Simulation summary

DFT (r2SCAN) run on Ag_Cu substitutional defect at the Σ5 (310)[001] symmetric tilt GB in CuAl2 (θ), substituting for Cu 2.0 Å from the boundary plane, one solute atom per 0.91 nm² (remark: not checked against measurements) finished: segregation energy relative to a substitutional site in bulk CuAl2 (negative = favorable segregation) = -0.06 eV